Computed values

Compound, Space group, Method, BEEF-vdW ensemble uncertainty in the H adsorption energy [eV]
Nb4CuSi(100) surface, "P4/mcc, tetragonal", the study of adsorption in BEEF-vdW (on RPBE's structures), 0.06